DFT-PBEsol run on monoclinic In3GaAl2P6 [Cm, No. 8] finished: directional harmonic mean hole mass ⟨1/mh*⟩⁻¹ = 0.234 mₑ
mTASK run on Rb2KRhCl6 [P-3m1] (remark: doubtful) finished: directional harmonic mean hole mass ⟨1/mh*⟩⁻¹ = 6.736 mₑ
r²SCAN+D3(BJ) run on Hf2S3Se [Pm] finished: directional harmonic mean hole mass ⟨1/mh*⟩⁻¹ = 0.352 mₑ
GAM run on monoclinic CuGe2P3 [Cc, No. 9] (remark: doubtful: the gap is so narrow that the bands may be inverted) finished: directional harmonic mean hole mass ⟨1/mh*⟩⁻¹ = 0.195 mₑ [expt.: CuGe2P3 (F-43m): hole mass 0.56 m_e (optical effective mass, p-type, Hall and infrared reflectivity)]
DFT (r2SCAN) run on Mg5Se3STe [Cm] finished: directional harmonic mean hole mass ⟨1/mh*⟩⁻¹ = 0.715 mₑ, alloy formation enthalpy from the I4/m parent compounds Mg5Se4Te and Mg5S4Te = 3.608 meV/atom
PBEsol+D3 run on Al2BP2As [I-4m2] finished: directional harmonic mean hole mass ⟨1/mh*⟩⁻¹ = 0.287 mₑ
DFT (r2SCAN) run on CsCrSe2 [R-3m] (remark: doubtful) finished: directional harmonic mean hole mass ⟨1/mh*⟩⁻¹ = 0.871 mₑ
HISS run on chalcopyrite ZnGeSb2 finished: directional harmonic mean hole mass ⟨1/mh*⟩⁻¹ = 0.111 mₑ
r²SCAN+rVV10 run on monoclinic NaCoNi2O6 [C2/m, No. 12] (remark: doubtful) finished: directional harmonic mean hole mass ⟨1/mh*⟩⁻¹ = 5.687 mₑ
hybrid DFT (HSE06) run on rhombohedral LiCrSe2 [R-3m, No. 166] finished: directional harmonic mean hole mass ⟨1/mh*⟩⁻¹ = 0.555 mₑ, largest on-site spin moment = 3.159 μB
DFT (r2SCAN) run on hexagonal lead monoxide [P6_3mc, No. 186], two-dimensional (2D) nanosheet, 4 layers finished: directional harmonic mean hole mass ⟨1/mh*⟩⁻¹ = 2.617 mₑ
GLLB-SC run on monoclinic ordered WS1.5Te0.5 [C2/m, No. 12], two-dimensional (2D) nanosheet, 1 layer (remark: doubtful) finished: directional harmonic mean hole mass ⟨1/mh*⟩⁻¹ = 0.479 mₑ
r²SCAN+D3(BJ) run on monoclinic La4SnPbO10 [P2/m, No. 10] finished: directional harmonic mean hole mass ⟨1/mh*⟩⁻¹ = 1.862 mₑ
DFT-PBEsol run on monoclinic ZnCd3Ta2N6 [C2/m, No. 12] finished: directional harmonic mean hole mass ⟨1/mh*⟩⁻¹ = 0.537 mₑ, maximum phonon frequency at Γ (simulation cell) = 674.7 cm^-1
DFT (r2SCAN) run on tetragonal Ca4GeTeSe4 [I4/m, No. 87] finished: directional harmonic mean hole mass ⟨1/mh*⟩⁻¹ = 0.167 mₑ, alloy formation enthalpy from the I4 parent compounds Ca4GeSe5 and Ca4GeTe5 = 11.86 meV/atom
r²SCAN+D3(BJ)-ATM run on cubic Fr2RbLuF6 [Fm-3m, No. 225] (remark: doubtful) finished: directional harmonic mean hole mass ⟨1/mh*⟩⁻¹ = 8.265 mₑ
hybrid DFT (HSE06) run on RbBrF6 [R-3m] finished: directional harmonic mean hole mass ⟨1/mh*⟩⁻¹ = 4.804 mₑ
rev-vdW-DF2 run on orthorhombic GeSbTe [Pnna, No. 52], two-dimensional (2D) nanosheet, 2 layers (remark: doubtful) finished: directional harmonic mean hole mass ⟨1/mh*⟩⁻¹ = 0.900 mₑ
r²SCAN+rVV10 run on monoclinic NbVO5 [P2_1/m, No. 11] finished: directional harmonic mean hole mass ⟨1/mh*⟩⁻¹ = 2.028 mₑ
PBEsol+D3(BJ) run on monoclinic Ga6Te2Se3S [Cm, No. 8] finished: directional harmonic mean hole mass ⟨1/mh*⟩⁻¹ = 0.490 mₑ
r²SCAN-L run on rhombohedral ordered AlAs0.6Sb0.4 [R3m, No. 160] finished: directional harmonic mean hole mass ⟨1/mh*⟩⁻¹ = 0.258 mₑ
r²SCAN+D3(BJ) run on orthorhombic Tl2O2ClBr [Pmm2, No. 25], two-dimensional (2D) nanosheet, 2 layers (remark: doubtful) finished: directional harmonic mean hole mass ⟨1/mh*⟩⁻¹ = 1.886 mₑ
DFT-PBEsol run on trigonal Ga2BP3 [P3m1, No. 156] finished: directional harmonic mean hole mass ⟨1/mh*⟩⁻¹ = 0.240 mₑ, G_VRH = 65.13 GPa, Hill Young's modulus EH = 160.6 GPa, C11 = 182.8 GPa, C12 = 53.88 GPa
MVS run on monoclinic Bi2Te2O7 [C2/m, No. 12] finished: directional harmonic mean hole mass ⟨1/mh*⟩⁻¹ = 1.347 mₑ